Computed values

| Formula | Symmetry | System | Functional | Result |
|---|---|---|---|---|
| w-BN | P6_3mc | +2.25% shear strain between [11-20] and [1-100] | PBEsol+D3(BJ) | strain energy E_s 3.798 meV/atom; shear stress component 9.282 GPa |
| MoPt5 | P2/m | - | PET-OMAD-S (machine-learned potential) | highest Gamma-point phonon wavenumber of the calculated cell 207.2 cm-1 |